DFT results

Within r²SCAN-D4/SMD//B3LYP-D4, Si–C bond cleavage by HF in the low-k organosilicate cluster model Si(OH)₃-CH₃ in aqueous solution (no further explicit waters, etchant at 1 mol/L, associative path) (remark: this method missed its lab check) is found to have an effective activation Gibbs energy at 25 °C (maximum rise above the lowest preceding minimum, reactants included) of 140.5 kJ mol⁻¹ and a log10 of the Eyring rate constant per bond (s⁻¹) at 25 °C and 1 M etchant of -11.8.
Within rev-vdW-DF2, the reaction H₂* → 2 H* on Si-terminated NiSi₂(111) precovered with 13.0 Si per nm² (1.15 nm² cell) (remark: not checked against measurements) is found to have a reaction energy at infinite separation of the adsorbed species of -0.55 eV.
the reaction HF* → F* + H* on Al-terminated Al3Ta(110) precovered with 17.2 F per nm² (1.4 nm² cell) was studied in rev-vdW-DF2 (remark: this method missed its lab check on clean surfaces' barriers; the layer has a lower arrangement that the search missed; the surface itself rearranges; counts from the reactant's rearranged layer; the top may be too high, as its layer is in a higher form than the reactant's; may include a further rebuilding of the surface; the layer is metastable; it binds differently on the clean surface), where its transition-state destabilization relative to the clean surface, both energies referenced to the gas (positive = less stable) equals 0.86 eV.
An O atom (bonded to 4 Zn at 1.88 to 2.00 Å) in amorphous indium zinc oxide with an atomic In:Zn ratio of 1:3 (defect-free, quenched sample 6) was studied in HSE06 on r²SCAN geometries (remark: such values missed their lab check; a learned potential made the glass), where its ¹⁷O C_Q equals 1.69 MHz.
the reaction SiH3CH3* → CH3* + SiH3* on Si-terminated Mo3Si(110) precovered with 3.0 CO per nm² (1.35 nm² cell) was studied in r²SCAN+rVV10//rev-vdW-DF2 (remark: not checked against measurements), where its reaction energy at infinite separation of the adsorbed species equals 0.05 eV.
Within DD-RSH-CAM, an Ir dopant on a Ga site in gallium aluminum phosphide (Ga₃AlP₄) in P4̄3m (an ordered alloy) is found to have a distance between Ir and its nearest neighbor P in the -1 charge state of 2.31 Å, an iridium displacement from the lattice site in the -1 charge state of 0.00 Å, a distance between Ir and its nearest neighbor P in the -2 charge state of 2.28 Å and an iridium displacement from the lattice site in the -2 charge state of 0.19 Å.
Within B3LYP-D4/C-PCM, the SnO₂ model cluster SnF₃-OSn(OH)₃ at the first transition state of its tin–oxygen bond cleavage by HCl in aqueous medium (3 further explicit waters, etchant at 1 mol/L, its parts already together, a path on which the metal first binds the new group; at this point: Sn-Cl forms) is found to have a distance between the central Sn and the leaving O of 2.097 Å, an imaginary-mode frequency ν_i (magnitude) of 70 1/cm, an internuclear distance of the nascent Sn–Cl bond of 3.496 Å and a ∠(incoming group···central atom–leaving group) of 70 deg.
Within PBE0-D3(BJ)/SMD//B3LYP-D4, Si–N bond cleavage in Si(CH₃)₃-NHSiH₃ (a cluster model of SiCN) by H₂F₃⁻ in aqueous solution (3 further explicit waters, etchant at 1 mol/L, direct path with no adduct) (remark: this method missed its lab check; the change with temperature is unreliable; ωB97M-V's Si-N barriers are far below those from measured etch rates) is found to have a log10 of the Eyring rate constant per bond (s⁻¹) at 80 °C and 1 M etchant of 2.4.
A Cr dopant on a Hf site in HfZrO₄ (HZO) in Pc (polar orthorhombic phase, Hf and Zr in alternate (001) planes, charge -1, spin 3/2, about C1 symmetry, nucleus: O with 1 Cr at 2.00 Å, 1 Hf at 2.03 Å and 1 Zr at 2.15 Å, 2.0 Å from the atom with the most spin) was studied in PBEsol on HSE06 geometries, where its isotropic hyperfine parameter a for ¹⁷O equals 2.51 MHz, its ¹⁷O anisotropic HFCC A_aniso (A∥ = A_iso + 2A_aniso) equals 1.54 MHz and its spin density integrated over the atom's Voronoi cell equals 0.019 electrons.
Within DFT-r2SCAN, a free-standing 0.63 nm diameter [100] nanowire of Ta2Si in I4/mcm (12 atoms per repeat, as Ta8Si4) (remark: magnetic here, unlike the bulk, perhaps spuriously) is found to have a mean change in bond length after relaxation, relative to the as-cut structure of -3.5 % and a max. NW cross-sectional width (nucleus to nucleus) of 5.2 Å.
The etch step HCl(g) → Cl (on 3 Au) + H (on 1 Au) (HCl breaking its H-Cl bond) on uncovered Au(111) surface (1.16 nm² cell) was studied in r²SCAN+rVV10, where its Bader charge on the reacting Cl atom in the transition state equals -0.43 e and its Bader charge on the reacting H atom in the transition state equals 0.14 e.
An Ir dopant on a C site in NbC (niobium carbide) in Fm3̄m was studied in DFT-r2SCAN (remark: not checked against measurements), where its defect formation energy of dissolved Ir, carbon chemical potential from diamond, Ir from its bulk equals 4.21 eV.
Within DFT-PBEsol, the band of the bend of OH bonded to Si (mixed with the antisymmetric Si-O stretch of OH bonded to Si; the 3rd highest in wavenumber of 3 such; one mode per cell) at the reacting site after the step (O)2Hf(NEtMe)2* + H2O → (O)2Hf(NEtMe)(OH)* + HNEtMe (earlier: Hf(NEtMe)4 binds at O-H and loses NEtMe as HNEtMe, then the grafted group loses NEtMe as HNEtMe to another O-H) on SiO₂ (amorphous, surface OH: 4.1 nm⁻²) (1.5 nm² cell) (remark: such values missed their lab check in r2SCAN+rVV10; one small patch, and a learned potential made the glass; the product may have lower forms) is found to have a harmonic vibrational frequency of 832 1/cm.
A Ga dopant on a Sn site neighboring an In dopant on a Sn site in rutile tin dioxide in P4₂/mnm (charge -1, spin 1/2, about Cs symmetry, nucleus: Sn with 6 O at 2.01 to 2.16 Å, 2.16 Å from the atom with the most spin) was studied in DFT-HSE06, where its spin density integrated over the atom's Voronoi cell equals -0.006 electrons, its integrated s spin density inside the atomic PAW sphere equals -0.004 electrons, its p contribution to the site's PAW-sphere spin magnetisation equals -0.007 electrons, its d contribution to the site's PAW-sphere spin magnetisation equals -0.002 electrons and its f component of the site's PAW-sphere spin magnetisation equals 0.001 electrons.
Within DFT-HSE06, an interstitial H defect in the near-interface region of a SiO₂/4H-SiC(112̄0) stack (6.8 Å into the 4H-SiC from interface 1, bonded to 1 C + 1 Si at charge +1, bonded to 4 Si at charge -1) (remark: one site in one model; its depth differs with its charge; this method missed its lab check; includes rebonding) is found to have an offset ΔQ of the potential energy minima in the configuration coordinate diagram, +1/-1 of 4.3 amu^½ Å.
Ta-doped 2H-MoTe₂ (P63/mmc) with 2% of Mo sites substituted (2.6×10²⁰ cm⁻³) (bulk layered crystal, periodic array of neutral dopants, at the undoped r2SCAN+rVV10 lattice, no spin-orbit coupling) was studied in TASK on r²SCAN+rVV10 geometries (remark: not checked against measurements), where its impurity potential seen by holes 0.10 eV from E_V at a crystal momentum transfer of 1.08 Å⁻¹ (rms matrix element × V_cell) equals 36 eV Å³.